Computed values

Calculations on an O atom (bonded to 2 In and 1 Zn; 3.11 Å from the defect) at an O vacancy holding one H (charge +1; as H on metal; the missing O was bonded to 2 In and 1 Zn; nearest metals Zn at 1.9 Å, In at 2.1 Å, In at 2.3 Å, Ga at 3.2 Å and Ga at 3.3 Å) in amorphous InGaZnO4 generated with a cooling rate of 270 K/ps with r²SCAN (remark: not checked against measurements; a learned potential made the glass; without the cell's charged background, about 0.2 eV higher per unit of positive charge; with the core hole its sign may differ) yield an O 1s binding energy shift in the initial-state approximation, relative to the O mean in the pristine film of -0.32 eV and an initial-state chemical shift of the O 1s XPS binding energy from the same atom's defect-free value of 0.18 eV.